DFT results

r2SCAN+SOC gives Ga6La in P4/mmm a volume of 20 Å³/atom.

Hartree-Fock+SOC gives Ti3N2O3 in Cmcm a volume of 11 Å³/atom.

r2SCAN predicts that PtCuScMg in P4mm has a volume of 17 Å³/atom.

LDA predicts that Ba2SH2 in P-3m1 (at 3 GPa) has a volume of 23 Å³/atom.

PET-OMat-S (machine-learned potential) predicts that Zn3Hg2S4Se in Imm2 has a volume of 23 Å³/atom.

PBEsol predicts that cadmium gallium oxide in P-42m has a volume of 14 Å³/atom.

r2SCAN+D3(BJ) gives ZrTe2 in R-3m (at 1.5 GPa) a volume of 30 Å³/atom.

HSE06 gives MoV4C4 in I4/m a volume of 10 Å³/atom.

HSE06 gives Zn3CdSe3Te in P3m1 (+1.5% uniaxial strain along [11-20]) a volume of 26 Å³/atom.

PET-OMAD-S (machine-learned potential) gives LaSi4Ge in Cm a volume of 18 Å³/atom.

HSE06 gives PtMgBaGe2 in I-4m2 a volume of 22 Å³/atom.

HISS gives HgCd2MgTe4 in P-42m (at 3 GPa) a volume of 32 Å³/atom.